Calculated properties

Within r2SCAN+rVV10, Cs$_{2}$TlInI$_{6}$(110) (Fm-3m) is found to have a CO adsorption energy with the functional used in this calculation of -0.206 eV and a bond length of adsorbed CO of 1.126 angstrom.